formula  symmetry  case  theory  remark  result
amorphous HfF4  -  reaction Hf* + 4 F* + TMEDA(g) → Hf vacancy + HfF4(TMEDA)(g) (TMEDA = tetramethylethylenediamine) at a top Hf atom (originally bonded to 6 F), 1.39 nm² cell  rev-vdW-DF2//r²SCAN+rVV10  not checked against measurements; one site of one small amorphous model  overall reaction energy, normalized per atom removed 0.38 eV
one Ar atom on free-standing monolayer h-BN with a triangular nine-atom hole (six B and three N) whose 9 rim atoms each carry one H  -  at the vdW adsorption minimum  r²SCAN+rVV10  -  total magnetization 0.00 μB
Ru(0001), with a quarter layer of O in hcp hollows (2×2)  -  C atom (bonded to H, 2 C and Ru, and to Ru of the surface) of intact adsorbed (benzene)(1,3-cyclohexadiene)ruthenium, coverage 0.99 per nm²  r²SCAN+rVV10  -  carbon–hydrogen bond length 1.15 angstrom; C-C bond distance 1.44 angstrom; carbon–ruthenium bond length 2.12 angstrom; adsorbate–surface C–Ru bond length 2.40 angstrom; vertical offset Δz from the highest non-H atom of the pre-adsorption surface 1.2 angstrom
gas-phase reaction Ti(C5Me5)(OtBu)3 → Ti(C5Me5)(OtBu)2 + OtBu  -  -  a collision-limit estimate on r²SCAN-D4//PBE0-D3(BJ)  not checked against measurements  log10 of the upper limit to the high-pressure-limit rate constant (s⁻¹) at 200 °C -19.1; log10 of the upper limit to the high-pressure-limit rate constant (s⁻¹) at 300 °C -12.1; log10 of the upper limit to the high-pressure-limit rate constant (s⁻¹) at 400 °C -7.2
orthorhombic Sb2Se3  Pnma  Y on Sb's site, on the 4c site with 6 Se neighbours at a mean 2.95 Å, in the growth that favours it most, with chemical potentials relative to the elements of -4.77 eV for Y and 0 eV for Sb  r²SCAN+rVV10 with HSE06 band edges  not checked against measurements  E_form at the VBM (q = +2) -0.28 eV; E_form at the VBM (q = +1) 0.28 eV; E_form at the VBM (q = 0) 0.26 eV; E_form at the VBM (q = -1) 1.86 eV; E_form at the VBM (q = -2) 2.84 eV; formation energy ΔE_f with the Fermi level at the center of the bandgap 0.26 eV
Zn adatom on free-standing DV-graphene  -  -  HSE06+rVV10 on r²SCAN+rVV10 geometries  not checked against measurements  through-sheet diffusion barrier from the deepest site 3.18 eV
clean NiAl(110) surface  -  C atom (bonded to N and 3 C) of intact adsorbed tBuNH2, adsorption density 1.08 nm⁻²  PBEsol ΔSCF on r²SCAN+rVV10 geometries  its lab check passed, but had no case like this; the hole is probably overscreened in this small cell  binding energy of the C 1s photoemission line (zero at the Fermi level, calibrated using one measured line) 286.76 eV
gas-phase dissociation Ge(OEt)3 → Ge(OEt)2 + OEt  -  -  PBE0-D3(BJ)//ωB97X-D3(BJ)  not checked against measurements; a structure keeps a stray imaginary mode  D_0 1.41 eV
InGaZnO4  P2/m  Mn on Ga's site, Ga and Zn ordered in rows, charge 0, spin 2, about Cs symmetry, nucleus: Mn with 5 O at 1.90 to 1.97 Å, part of the defect and with the most spin  DD-PBE0 on HSE06 geometries  transition-metal guests' couplings missed their lab check; the orbital term is left out, and may be large  isotropic hyperfine constant a of ⁵⁵Mn -133 MHz; axial hyperfine constant b(⁵⁵Mn) (A∥ = A_iso + 2b) -33.3 MHz
Ag at the Σ13 (510)[001] symmetric tilt grain boundary in fcc Cu  -  1.02 solute atoms per nm²  DFT-r2SCAN  this method missed its lab check  minimum segregation energy over all sites, relative to the most stable bulk Cu site (negative if bound) -0.89 eV
beta-SrSi₂  I4₁/amd, tetragonal  r2SCAN lattice parameters and atomic positions  DFT-r2SCAN  -  areal ballistic conductance for transport normal to the (001) plane 0.225 ×10¹⁵ S/m²; areal ballistic conductance for transport normal to the (100) plane 0.314 ×10¹⁵ S/m²; areal ballistic conductance for transport normal to the (110) plane 0.349 ×10¹⁵ S/m²; areal ballistic conductance for transport normal to the (101) plane 0.309 ×10¹⁵ S/m²; areal ballistic conductance for transport normal to the (111) plane 0.345 ×10¹⁵ S/m²
O⁺ fragment ion production via e⁻ + Ru(O)H → RuH + O⁺ + 2e⁻ in the gas phase  -  -  CCSD(T)//ωB97X-D3(BJ)  not checked against measurements; some of this molecule's thresholds have a large triples correction  0 K thermochemical limit for the reaction 18.49 eV
dissociation of gaseous WHCl₄⁺ into WHCl₃ and Cl⁺  -  -  ωB97M-V//ωB97X-D3(BJ)  not checked against measurements  0 K dissociation energy 7.47 eV
S segregated to the coincidence interface between Rh(111) and TiN(001)  -  area per solute 1.00 nm², supercell with 16:11 surface cells, rotation angle 4.3°, in-plane strains in TiN of 2.4% and -0.8%  RPBE  not checked against measurements; an idealized interface, with no sites tried inside the TiN  segregation energy at the most stable site, relative to a substitutional site in bulk Rh (negative = favorable segregation) -1.13 eV
orthorhombic Re₃B  Cmcm, orthorhombic  r²SCAN geometry, a < c < b setting  DFT-r2SCAN  -  areal ballistic conductance for transport normal to the (001) plane 0.830 ×10¹⁵ S/m²; areal ballistic conductance for transport normal to the (100) plane 0.920 ×10¹⁵ S/m²; areal ballistic conductance for transport normal to the (010) plane 0.536 ×10¹⁵ S/m²; areal ballistic conductance for transport normal to the (110) plane 0.899 ×10¹⁵ S/m²; areal ballistic conductance for transport normal to the (101) plane 0.935 ×10¹⁵ S/m²; areal ballistic conductance for transport normal to the (011) plane 0.770 ×10¹⁵ S/m²
reaction TaCl₅(NH₃)(g) + e⁻ → TaCl₅⁺(g) + NH₃(g) + 2e⁻  -  -  PBE0-D3(BJ)//ωB97X-D3(BJ)  not checked against measurements  0 K thermochemical limit for the reaction 11.31 eV